[HSE06+D3(BJ)] rhombohedral Bi2Se3 (R-3m), Cl substituting for Se (6-fold site), 1 in 21: substitution energy E_sub = -0.02 eV
[r²SCAN] Ti2CuAl4 (R3m), (11-20) surface, 7.0 Å film: surface energy γ = 1.39 J/m²